First-principles data

GGA-PBEsol run on zinc(II) oxide (ZnO) (P3m1), -1.2% uniaxial deformation along [11-20] finished: CBM effective mass = 0.12 m_e; vs measured: unstrained ZnO (wurtzite, P63mc): electron mass = 0.24 m_e
rVV10 run on C13H12Cl2N2OZn (P-1), P = 2 GPa (remark: doubtful: the cell isn't fully relaxed) finished: CBM effective mass = 4.16 m_e
SOGGA run on gadolinium zirconate (Gd2Zr2O7) (C2/m) (remark: doubtful) finished: CBM effective mass = 1.69 m_e
GGA-PBEsol run on barium lead zirconium oxide (Ba2PbZr3O9) (C2), biaxially strained by +1.2% in the (100) plane finished: CBM effective mass = 0.64 m_e